First-principles data

[BEEF-vdW] intermetallic Ca4Ag3Bi8 (P-4m2), neutral Ag vacancy defect (site 3 of 3), 30-atom cell, chemical potentials of the pure elements (remark: doubtful: it includes the strain energy of another functional's geometry): E_form = -0.1 eV
[HSE06] tantalum(IV) oxide (P2_1/c), (001) face, 10.1 Å thick layer: EA = 3.4 eV
[PBEsol] cadmium zinc oxide (Cd5ZnO6) (C2/m), (010) face, 9.8 Å thick layer: vacuum work function = 4.8 eV
[PBEsol] beryllium monoxide (P6_3/m), (0001) face, 8.3 Å thick layer: calculated bandgap energy = 5.9 eV; vs lab value: bulk BeO (P63mc): band gap = 10.6 eV
[HSE06] tin ditelluride (P-3m1), (10-11) face, 9.3 Å thick layer: vacuum work function = 4.9 eV
[LDA] AlB2-type zirconium boride, Rh dopant on a Zr site, 1-in-8 replacement: energy of substitution = 4.4 eV
[r2SCAN] Hf6CN5 (C2/m), (100) face, 13.5 Å thick layer (remark: doubtful: it includes the strain energy of another functional's geometry): surface formation energy = 1.5 J/m^2
[r2SCAN] InGa2N2As (Imm2), (010) face, 3.6 Å thick layer: near-Fermi-level density of states (DOS, window half-width ≈ 0.2 eV) = 0.167 states/eV per atom
[HSE06] rubidium gold cadmium sulfide (RbAuCdS2) (Pcca): calculated minimum direct band gap = 3.359 eV
[PBEsol+SOC] Mg2Co4AsP3 (Amm2): near-Fermi-level density of states (DOS, window half-width ≈ 0.4 eV) = 0.600 states/eV per atom, enthalpy of mixing ΔH_mix from the I4/mmm end members MgCo2P2 and MgCo2As2 = 10.91 meV atom⁻¹
[r2SCAN] RuCoCu2Al5 (Imm2), (010) surface, 12.3 Å film: near-Fermi-level density of states (DOS, window half-width ≈ 0.2 eV) = 0.456 states/eV per atom, spin polarisation of the electronic states near the Fermi level = -7.56 %, max. atomic spin moment ms = 1.609 μ_B
[r2SCAN] Cr8B3C (P422): near-Fermi-level density of states (DOS, window half-width ≈ 0.4 eV) = 0.770 states/eV per atom, enthalpy of mixing ΔH_mix from the I4/mcm end members Cr2B and Cr2C = -5.024 meV atom⁻¹
[mBEEF] Nb2Si (I4/mcm): cell volume per atom = 16 A^3/atom
[HSE06] intermetallic LaPtPdGa2 (P4/nmm), (100) face, 8.6 Å thick layer: near-Fermi-level density of states (DOS, window half-width ≈ 0.2 eV) = 0.512 states/eV per atom
[PBEsol] potassium copper chloride (KCuCl2), slab model of the (11-20) surface, thickness t ≈ 10 Å (ordered-cell indices), Cs substitution at the outermost K sites: ionization potential (IP) = 4.9 eV
[r2SCAN+rVV10] Sn3GeO6 (R3): ρ = 5.451 g cm⁻³, mean NN distance = 2.029 Å, cell parameter a = 5.275 Å, c-axis length = 19.90 Å, average nearest-neighbor distance around Sn (CN = 3) = 2.088 Å, average nearest-neighbor distance around Ge (CN = 3) = 1.968 Å
[HISS] intermetallic TiBi2 (Fddd), (010) face, 10.1 Å thick layer: vacuum work function = 4.3 eV
[r2SCAN] intermetallic Au2In (I4/mmm), Cu dopant on an Au site, 1-in-18 replacement: near-Fermi-level density of states (DOS, window half-width ≈ 0.4 eV) = 0.309 states/eV per atom
[SG4] intermetallic Y3NiSn5 (P-62m), (10-10) face, 6.6 Å thick layer (remark: doubtful: it includes the strain energy of another functional's geometry): surface formation energy = 0.7 J/m^2
[LDA] zirconium cobalt nickel silicide (ZrCo5NiSi6) (Cmm2): near-Fermi-level density of states (DOS, window half-width ≈ 0.4 eV) = 0.660 states/eV per atom
[MACE-MPA-0 (machine-learned potential)] lead tin sulfide (PbSnS2) (C2/m), neutral Sn vacancy defect (site 3 of 3), 48-atom cell, chemical potentials of the pure elements: E_form = 0.5 eV
[HSE03] intermetallic TiTaNbRu3 (P4mm), (110) face, 4.3 Å thick layer (remark: doubtful: it includes the strain energy of another functional's geometry): surface formation energy = 2.5 J/m^2
[HSE06] nickel gold selenide (Ni2AuSe3) (P-3m1): near-Fermi-level density of states (DOS, window half-width ≈ 0.4 eV) = 0.172 states/eV per atom
[rVV10] Cu2HfSe3 (P21/m), neutral Se vacancy (next to 3 Cu and 1 Hf), 24-atom cell, from the pure elements: E_form = 2.7 eV
[optPBE-vdW] hafnium germanide (Hf2Ge) (P-62m), neutral interstitial H atom, 27-atom simulation cell: near-Fermi-level density of states (DOS, window half-width ≈ 0.4 eV) = 0.451 states/eV per atom
[DD-RSH-CAM] YSc6InN8 (C2/m), neutral In-on-Sc antisite (site 1 of 3), 32-atom cell: calculated largest energy gap near the Fermi level = 2.013 eV, calculated highest occupied to lowest unoccupied eigenvalue gap = 2.013 eV
[r2SCAN] intermetallic CoNi (I4_1/amd): near-Fermi-level density of states (DOS, window half-width ≈ 0.4 eV) = 0.829 states/eV per atom, spin polarisation of the electronic states near the Fermi level = -67.39 %, max. atomic spin moment ms = 1.969 μ_B; vs lab value: CoNi (Fm-3m): ordered moment = 1.8 μB (for Co, neutron diffraction)
[PBEsol] intermetallic Mg3Sc3Rh2 (P-62m), neutral Mg vacancy defect, 24-atom simulation cell: near-Fermi-level density of states (DOS, window half-width ≈ 0.4 eV) = 0.724 states/eV per atom
[LDA] intermetallic Ir4Rh6Ni3Pt (P1) (remark: doubtful: it includes the strain energy of another functional's geometry): enthalpy of mixing ΔH_mix from the C2/m end members Ir2Rh3Pt2 and Ir2Rh3Ni2 = 3.549 meV atom⁻¹
[PBE0-1/3] K2BaMo2O8 (R-3m): calculated largest energy gap near the Fermi level = 7.500 eV, calculated highest occupied to lowest unoccupied eigenvalue gap = 7.500 eV
[r2SCAN+D3(BJ)] CaC6 (R-3m), (10-10) surface, 5.0 Å film: calculated bandgap energy = 0.0 eV; vs lab value: bulk CaC6 (R-3m): band gap = 0 eV (a metal, no gap)
[HSE06] Zr2RuPd (P4/mmm): near-Fermi-level density of states (DOS, window half-width ≈ 0.2 eV) = 0.658 states/eV per atom, mean magnitude of the group velocity on the Fermi surface = 4.979 10⁵ m/s